r2SCAN meta-GGA predicts that Ir3Ti4W in P4/mmm, tetragonal has a permittivity at 633 nm (ε1) of 0.96 and a permittivity at 633 nm (ε2) of 24.

r2SCAN meta-GGA gives Ag6MgSb in P4/mmm, tetragonal a permittivity at 633 nm (ε1) of -13 and a permittivity at 633 nm (ε2) of 14.

r2SCAN meta-GGA predicts that Mg2TiRh4Ge in P4/mmm has a permittivity at 633 nm (ε1) of 8.1 and a permittivity at 633 nm (ε2) of 21.

r2SCAN meta-GGA gives Au4ScSi2 in Cmmm, orthorhombic a permittivity at 633 nm (ε1) of -3.8 and a permittivity at 633 nm (ε2) of 18.